DFT results

crystal & symmetry & method & mean atomic volume [Å³/atom] \\
\hline
Rb2HgU3S8 & No. 8 & r2SCAN+rVV10 & 31.3 \\